DFT results

Within r2SCAN on r2SCAN+rVV10 geometries, the adsorbed product of the step O-H* + WF6 → O-WF5* + HF on Si0.5Ge0.5(100) with Si–OH and Ge–H on every dimer, alternating sides along the dimer row (surface concentration Γ = 0.82 nm⁻²) (remark: one random arrangement of the alloy; the product may have lower forms) is found to have a shift of the vacuum level by the adsorbate (relative to the adsorbate-free surface) of 0.88 eV.

Within r2SCAN on r2SCAN+rVV10 geometries, intact adsorbed EtOH on aminated monoclinic HfO2(001), with 3.8 bridging NH2 and 3.8 bridging OH per nm² (coverage 0.95 per nm²) (remark: the surface is metastable, as it has a lower form) is found to have a shift of the vacuum level by the adsorbate (relative to the adsorbate-free surface) of -0.59 eV.

Within r2SCAN on r2SCAN+rVV10 geometries, the adsorbed product of the step MeOH → OMe* + H* (MeOH dissociates at a bond to H) on pristine (110) facet of rutile-type TiO2 (surface concentration Γ = 0.87 nm⁻²) (remark: the product may have lower forms) is found to have a shift of the vacuum level by the adsorbate (relative to the adsorbate-free surface) of -0.62 eV.

Within r2SCAN on r2SCAN+rVV10 geometries, intact adsorbed HfCl4 on bare Si(111) reconstructed 2×2 with adatoms and rest atoms (surface concentration Γ = 0.65 nm⁻²) (remark: the real surface's full reconstruction is left out; partly dissociated, with a bond stretched by over 18%; at best metastable, as a reacted form is lower) is found to have a shift of the vacuum level by the adsorbate (relative to the adsorbate-free surface) of 0.22 eV.